{"compound": "Ca4ClIN2", "space_group": "No. 187", "system": "-3% uniaxial deformation along [11-20]", "method": "PET-OMat-S (machine-learned potential)", "minimum optical phonon frequency ω_min at the Γ point (imaginary modes negative) [cm⁻¹]": 57.62}
{"compound": "Cd2HgMgTe4", "space_group": "No. 6", "method": "PET-OMat-S (machine-learned potential)", "minimum optical phonon frequency ω_min at the Γ point (imaginary modes negative) [cm⁻¹]": 20.64}